Hf2MnRh in P4/mmm, +1.6% uniaxial strain along [110] by SevenNet-l3i5 (machine-learned potential) -> E_strained − E_unstrained 0.646 meV/atom, σ (uniaxial, tension positive) 0.763 GPa
In3GaSe2S2 in R3m, +1% biaxial strain in the (0001) plane by PET-OMat-S+D3(BJ) (machine-learned potential) -> E_strained − E_unstrained 1.359 meV/atom, mean biaxial stress (tension positive) 0.854 GPa
tetragonal PbO, +1.6% uniaxial strain parallel to [100] by r2SCAN+rVV10 -> E_strained − E_unstrained 0.026 meV/atom, σ (uniaxial, tension positive) 0.029 GPa
sphalerite-type CdSe, +2.4% equibiaxial strain in (110), other strain components zero by DFT-r2SCAN -> E_strained − E_unstrained 10.52 meV/atom, mean biaxial stress (tension positive) 2.546 GPa